DFT results

In-doped ZnO (P63mc, 6.25% of Zn sites substituted, 2.6×10²¹ cm⁻³), periodic array of neutral dopants, at the undoped r2SCAN lattice, no spin-orbit coupling / TASK on r²SCAN geometries (remark: not checked against measurements) / height of the Fermi level above the conduction band bottom for rigid-band doping of the pure crystal to the same free-electron density: 1.711 eV / rigid-band density of states at the Fermi level of the undoped host at the same electron concentration: 3.2e+21 per eV per cm³
Ag(100) + 3.0 Cl/nm² (adsorbed on the bare surface), 1.33 nm² cell / r²SCAN+rVV10 / number of severed backbonds in the slab cell: 0.0
*SiHF2 → *SiHF + *F on the Co/Si-terminated CoSi(100) facet / optB88-vdW//rev-vdW-DF2 (remark: the same calculation in rev-vdW-DF2 missed its lab check) / E_a from the adsorbed reactant: 0.70 eV
*MoO2(CH3)Br + *H → *MoO2Br + *CH4 on Mo(111) / harmonic transition-state theory on RPBE//rev-vdW-DF2 / log10 of the forward rate constant in s⁻¹ at 200 °C, per site at unit coverages: 5.7 / log10 of the forward rate constant in s⁻¹ at 300 °C, per site at unit coverages: 7.2 / log10 of the forward rate constant in s⁻¹ at 400 °C, per site at unit coverages: 8.2 / log10 of the backward rate constant in site⁻¹ s⁻¹ at 300 °C and unit coverages: 3.1
reaction Ir(EtCp)(CO)2* → Ir(cyclo[C(CHCH3)CHCHCHCH])(CO)2* + H* on Ir(111) / harmonic transition-state theory on r²SCAN+rVV10//rev-vdW-DF2 (remark: the same calculation in rev-vdW-DF2 missed its lab check on barriers) / log10 of the forward rate constant in s⁻¹ at 200 °C: 8.2 / log10 of the forward rate constant in s⁻¹ at 300 °C: 9.1 / log10 of the forward rate constant in s⁻¹ at 400 °C: 9.7 / log10 of the backward rate constant in site⁻¹ s⁻¹ at 300 °C and unit coverages: 1.2 / log10 of the reaction probability per gas-surface collision at 300 °C: 0.0
zincblende GeSi, antimony-for-silicon substitution (Sb_{Si}), with the pure elements as reservoirs / hybrid DFT (HSE06) (remark: not checked against measurements) / defect formation energy with E_F halfway between the VBM and CBM: 0.68 eV / energetically most favorable charge state, Fermi level halfway between VBM and CBM: 1 e / E_f(q = +1, E_F = E_VBM): 0.13 eV
Hf(MeCp)2Me(OMe) adsorbed on β-Si3N4(0001) with 6.0 NH2 and 6.0 NH per nm², coverage 0.67 per nm², intact / r²SCAN+rVV10 / surface deformation energy: 0.03 eV / molecular deformation energy on adsorption: 0.02 eV / interaction term of the adsorption energy, with adsorbate and surface in their deformed geometries: -0.87 eV / nonlocal dispersion contribution to the adsorption energy: -0.59 eV
a-InGaZnO4 model prepared by cooling at 270 K/ps, Zn atom (with a share of the trapped electrons; neighbours O at 1.92, 2.10 and 2.19 Å; nearest metal In at 2.68 Å; 1.73 Å from the defect) at an O vacancy (charge 0; the missing O was bonded to 1 In and 3 Zn; nearest metals In at 1.4 Å, Zn at 1.7 Å, Zn at 2.1 Å, Zn at 2.4 Å and Ga at 3.7 Å) / LAK on r²SCAN geometries (remark: such values missed their lab check; a learned potential made the glass) / ⁶⁷Zn quadrupole coupling constant (C_Q): -28.6 MHz / electric field gradient asymmetry parameter: 0.61
porous OSG low-k dielectric (SiCOH) with Si:CH3 = 3:2 (represented by Si27C18O45H54), reaction Si-CH3 + H2 → Si-H + CH4 of one molecule with one Si-CH3 bond, at one 1.83 Å bond picked as typical, with the attacked Si bonded to 3 O and 1 C, and the leaving C to 3 H and 1 Si at angles of 110°, 110° and 112° to the bond, before the molecule comes / r²SCAN+rVV10 (remark: the glass is a bond-switching model) / Bader charge on Si at the site of attack: 3.16 e / leaving C Bader charge: -0.74 e
GaMe3 adsorbed on Si(100)-(2×1), with one H on each dimer atom, coverage 0.85 per nm², reacted: split into GaC2H6 (on Si) and CH3 (on Si), 1 Ga-C bond opened / ωB97M-V//r²SCAN+rVV10 (remark: not checked against measurements; other products may be lower) / adsorption energy of the reacted state relative to the gas-phase molecule (negative if exothermic): -0.71 eV
the gas-phase dissociation ZrCp → Zr + Cp / r²SCAN-D4//ωB97X-D3(BJ) (remark: not checked against measurements; a ground state's spin is unsure; an atom's spin-orbit lowering may be too small) / bond strength (BDE, 0 K): 4.29 eV
isolated V⁰–Se⁰ atom pair, lowest electronic state found, relative to the separate atoms / scalar-relativistic MP2 (remark: not checked against measurements) / interatomic potential at 0.4 Å: 2612.9 eV / interatomic potential at 0.45 Å: 1816.8 eV / interatomic potential at 0.5 Å: 1300.9 eV / interatomic potential at 0.6 Å: 726.5 eV / interatomic potential at 0.7 Å: 441.0 eV / interatomic potential at 0.8 Å: 276.8 eV
polar dissociation of an isolated LuI3 molecule to LuI2⁺ and I⁻ by electron impact / CCSD(T)//ωB97X-D3(BJ) (remark: not checked against measurements) / thermodynamic threshold (T = 0 K): 7.55 eV
reaction Al(CH2CHCH2)(N(CH3)2)2* → Al(CH2CHCH2)(N(CH3)2)* + N(CH3)2* on Al/Rh-terminated RhAl(110) / rev-vdW-DF2 (remark: this method puts whole depositions too far uphill) / surface reaction energy ΔE, each adsorbate in its own cell: 0.22 eV
isolated K⁰–Cu⁰ atom pair, lowest electronic state found, positive if the Cu end is positive / scalar-relativistic r²SCAN / electric dipole moment at an internuclear distance of 0.2 Å: 0.86 D / electric dipole moment at an internuclear distance of 0.25 Å: -4.47 D / electric dipole moment at an internuclear distance of 0.3 Å: -4.65 D / electric dipole moment at an internuclear distance of 0.35 Å: -4.88 D / electric dipole moment at an internuclear distance of 0.4 Å: -2.29 D / electric dipole moment at an internuclear distance of 0.45 Å: -3.23 D
isolated Ti⁰–Cd⁰ atom pair, lowest electronic state found, classical scattering by the repulsive part of the potential, Cd striking Ti at rest, by laboratory energy / scalar-relativistic r²SCAN (remark: not checked against measurements) / −(1/N)(dE/dx)_n at E = 335 eV: 601 eV Å² / −(1/N)(dE/dx)_n at E = 1005 eV: 1090 eV Å² / −(1/N)(dE/dx)_n at E = 3348 eV: 1960 eV Å² / −(1/N)(dE/dx)_n at E = 10045 eV: 3020 eV Å²
abstraction Ta(CH3)3Cl2(g) + H(g) → Ta(CH3)3Cl(g) + HCl(g) / ωB97X-D3(BJ) / ΔS of reaction at 1 bar and 298 K: 69.4 J/(mol K) / reaction zero-point energy change ΔE_ZPE: 6.6 kJ mol⁻¹
polar orthorhombic ZrO2 (space group 29) with cation-site Sr at 3.12% and compensating O vacancies on 1.56% of the O sublattice, (111) film at -2% biaxial strain, one quasi-random Zr31SrO63 cell / r²SCAN+rVV10 / crystal volume per cation-sublattice site: 33.37 Å3 / average anion off-centering along the polar direction, relative to the fluorite sites: 0.298 Å / σ_∥ (mean in-plane stress, tensile positive): -7.8 GPa
Ga-substituted 3C-SiC (F-43m) at a doping level of 1.5×10²¹ atoms/cm³ (3.12% of C lattice positions), periodic array of neutral dopants, at the undoped r2SCAN lattice, no spin-orbit coupling / DFT (r2SCAN) (remark: not checked against measurements) / band velocity relative to the undoped band's (corrected for the array's band folding, valence band, at the level that one hole per dopant would reach): 0.95 / unfolded valence-band spectral weight retained at the filling level for one hole per dopant atom: 63 % / share of the band on Ga (valence band, at the level that one hole per dopant would reach): 1.3 % / share of the band on the replaced atom before doping (valence band, at the level that one hole per dopant would reach): 2.3 %
NiAl(110) surface carrying 13.0 adsorbed nitrogen atoms per nm², with no adsorbates beforehand, reaction NH3(g) → N(surface) + 3/2 H2(g), 0.92 nm² cell / rev-vdW-DF2//r²SCAN+rVV10 (remark: r2SCAN+rVV10 missed its lab check; a rebuilt layer, which a real surface needn't reach) / mean energy change of the reaction on going from zero to this coverage: 0.26 eV
one Ru atom on a free-standing GaS monolayer missing one S atom from its upper face, at its deepest site / r²SCAN+rVV10 / height relative to the layer mid-plane (negative below): 0.08 Å / Q_B(Ru): -0.73 e / Hirshfeld moment on Ru: 0.00 μ_B / total magnetic moment: 0 μ_B / r_min(Ru–Ga): 2.37 Å / r_min(Ru–S): 2.51 Å
amorphous In-Zn oxide (In:Zn = 1:5), Zn atom (neighbours O at 1.91, 1.95 and 2.02 Å; nearest metal Zn at 2.66 Å; 2.32 Å from the defect) at an O vacancy (charge +1; the missing O was bonded to 1 In and 3 Zn; nearest metals Zn at 1.3 Å, Zn at 1.7 Å, Zn at 2.3 Å, In at 2.6 Å and Zn at 3.3 Å) / HSE06 on r²SCAN geometries (remark: a learned potential made the glass; it may ionize in a larger cell; this form is never the stable one in HSE06) / s-channel spin population in the atom's projector augmented-wave sphere: 0.003 electrons / p-projected spin density integrated over the atomic PAW sphere: 0.001 electrons / net spin of d character in the atom's projector augmented-wave sphere: 0.005 electrons
an extra Ru atom in amorphous HfSiO4, charge 0, mean over cells' lowest sites / r²SCAN+rVV10 on r²SCAN geometries (remark: not checked against measurements; a learned potential made the glass) / heat of solution relative to bulk Ru: 3.50 eV / insertion energy relative to an isolated Ru atom: -3.17 eV
surface reaction CCHCHCHCO_ads → CCHCHCHC_ads + O_ads on Rh(111) with 7.9 × 10¹⁴ cm⁻² of preadsorbed O, 1.01 nm² cell / optB88-vdW//rev-vdW-DF2 (remark: the same calculation in rev-vdW-DF2 missed its lab check on clean surfaces' barriers; the barrier may be too high, as the path starts above the reactants' lowest state; the layer rearranges into a higher form than its reference, and a lower one may exist; the search may have missed a lower arrangement of the layer) / difference in gas-referenced transition-state energy between the covered and clean surfaces (covered − clean): 2.54 eV